Zr5RbS8 (No. 12), (20-1) slab / r2SCAN / surface energy: 0.36 J/m²